Calculated properties

DFT (PBEsol) run on TlPtF3 in Pm-3m finished: lowest Γ-point phonon frequency excluding acoustic modes (imaginary reported as negative) = 28.49 cm^-1
MACE-MPA-0 (machine-learned potential) run on Cs3GeSb3 in Cm, #8 finished: lowest Γ-point phonon frequency excluding acoustic modes (imaginary reported as negative) = 32.79 cm^-1
PET-OMAD-S (machine-learned potential) run on In3SiSn4 in Cmmm, #65 (remark: doubtful) finished: lowest Γ-point phonon frequency excluding acoustic modes (imaginary reported as negative) = 28.07 cm^-1
MACE-MPA-0 (machine-learned potential) run on Hf8Ru3Zn in P4/mmm, #123 finished: lowest Γ-point phonon frequency excluding acoustic modes (imaginary reported as negative) = 29.26 cm^-1
MACE-MPA-0 (machine-learned potential) run on ZrV2C2 in Immm, #71 finished: lowest Γ-point phonon frequency excluding acoustic modes (imaginary reported as negative) = 131.2 cm^-1
DFT (PBEsol) run on Nb3TiB2Sn2 in P3m1 finished: lowest Γ-point phonon frequency excluding acoustic modes (imaginary reported as negative) = 74.70 cm^-1
r2SCAN meta-GGA run on LiZrIrSn in F-43m, #216 finished: lowest Γ-point phonon frequency excluding acoustic modes (imaginary reported as negative) = 151.2 cm^-1
DFT (PBEsol) run on Ti2Mo5Co in Pmmm, #47 finished: lowest Γ-point phonon frequency excluding acoustic modes (imaginary reported as negative) = 115.5 cm^-1
PET-OMAD-S (machine-learned potential) run on Pd6CdSb in P4/mmm, #123 finished: lowest Γ-point phonon frequency excluding acoustic modes (imaginary reported as negative) = 71.01 cm^-1
PET-OMat-S (machine-learned potential) run on Ag7Pt2 in I4/mmm, #139 finished: lowest Γ-point phonon frequency excluding acoustic modes (imaginary reported as negative) = 29.97 cm^-1
DFT-LDA run on Sr2Se3 in P-1 finished: lowest Γ-point phonon frequency excluding acoustic modes (imaginary reported as negative) = 68.69 cm^-1
DFT-LDA run on PtPdGeSi in P4mm, #99 finished: lowest Γ-point phonon frequency excluding acoustic modes (imaginary reported as negative) = 108.1 cm^-1
SevenNet-l3i5 (machine-learned potential) run on ordered Cs1.5Rb0.5Se in P-4m2, #115 finished: lowest Γ-point phonon frequency excluding acoustic modes (imaginary reported as negative) = 30.54 cm^-1
r2SCAN meta-GGA run on CaLaCo4Ge4 in P4/mmm, #123 finished: lowest Γ-point phonon frequency excluding acoustic modes (imaginary reported as negative) = 89.76 cm^-1
DFT (PBEsol) run on hexagonal La2O2S in P-3m1, #164, +4.5% (0001) biaxial strain, out-of-plane dimension fixed finished: lowest Γ-point phonon frequency excluding acoustic modes (imaginary reported as negative) = 90.44 cm^-1
DFT (PBEsol) run on La2Bi2In2O in I4/mmm finished: lowest Γ-point phonon frequency excluding acoustic modes (imaginary reported as negative) = 39.82 cm^-1
r2SCAN meta-GGA run on FePd7 in Fm-3m finished: lowest Γ-point phonon frequency excluding acoustic modes (imaginary reported as negative) = 58.84 cm^-1
DFT (PBEsol) run on Sc2TaNbN4O2 in Pm finished: lowest Γ-point phonon frequency excluding acoustic modes (imaginary reported as negative) = 99.40 cm^-1, average ε∞ = 8.527, directionally averaged long-wavelength refractive index = 2.920
PET-MAD-S 1.6 (machine-learned potential) run on K3RbHgP2 in R3m, #160 finished: lowest Γ-point phonon frequency excluding acoustic modes (imaginary reported as negative) = 41.76 cm^-1
DFT (PBEsol) run on CaSeO4 in I41/a finished: lowest Γ-point phonon frequency excluding acoustic modes (imaginary reported as negative) = 141.9 cm^-1, average ε∞ = 3.414, directionally averaged long-wavelength refractive index = 1.848, optical birefringence (extraordinary minus ordinary) = -0.025
PET-OMat-S (machine-learned potential) run on In4GaAs3Sb2 in Imm2, #44 finished: lowest Γ-point phonon frequency excluding acoustic modes (imaginary reported as negative) = -96.87 cm^-1
MACE-MPA-0 (machine-learned potential) run on KLiIrCl6 in P312 finished: lowest Γ-point phonon frequency excluding acoustic modes (imaginary reported as negative) = 47.57 cm^-1
MACE-MPA-0 (machine-learned potential) run on Mn4PdNi in Amm2 finished: lowest Γ-point phonon frequency excluding acoustic modes (imaginary reported as negative) = 80.52 cm^-1
DFT (PBEsol) run on MoRuSi in P-6m2, #187 finished: lowest Γ-point phonon frequency excluding acoustic modes (imaginary reported as negative) = 128.1 cm^-1
PET-OMat-S (machine-learned potential) run on Cd2InTaO6 in R3, #146 finished: lowest Γ-point phonon frequency excluding acoustic modes (imaginary reported as negative) = 63.86 cm^-1
SevenNet-0 (machine-learned potential) run on Hf2FeCoNi2GaAl in Pmm2, #25 finished: lowest Γ-point phonon frequency excluding acoustic modes (imaginary reported as negative) = 23.96 cm^-1
GFN1-xTB (tight binding) run on Ga5NAs4 in Imm2 finished: lowest Γ-point phonon frequency excluding acoustic modes (imaginary reported as negative) = 53.39 cm^-1
CHGNet 0.3.0 (machine-learned potential) run on AlB2-type HfB2 in P6/mmm, +3% uniaxial strain along [0001] finished: lowest Γ-point phonon frequency excluding acoustic modes (imaginary reported as negative) = 221.3 cm^-1
r2SCAN+D3(BJ) run on C6H8O2 in C2/c, #15, at a pressure of 8 GPa finished: lowest Γ-point phonon frequency excluding acoustic modes (imaginary reported as negative) = 76.22 cm^-1
MACE-MPA-0 (machine-learned potential) run on In5N4P in I-4m2, #119 finished: lowest Γ-point phonon frequency excluding acoustic modes (imaginary reported as negative) = 48.11 cm^-1
CHGNet 0.3.0 (machine-learned potential) run on VIn2AlO6 in R3, #146 finished: lowest Γ-point phonon frequency excluding acoustic modes (imaginary reported as negative) = 114.3 cm^-1
DFT (PBEsol) run on Cd4BeS5 in I-4m2 finished: lowest Γ-point phonon frequency excluding acoustic modes (imaginary reported as negative) = 38.41 cm^-1